Calculated properties

With DFT-r2SCAN, we obtain for manganese at the Σ5 (310)[001] symmetric tilt grain boundary in bcc molybdenum (replacing the least crowded molybdenum atom, one solute atom for every 0.78 nm²) (remark: this method missed its lab check) a segregation energy relative to a substitutional site in bulk Mo (negative = favorable segregation) of -0.10 eV.